Computed values

[revPBE+D3] C15 Ru2La (space group #227): spin moment of La = 0.00 μB, spin moment of Ru = 0.00 μB
[HSE06+D3] La5Ge3 (space group #193): spin moment of La = 0.13 μB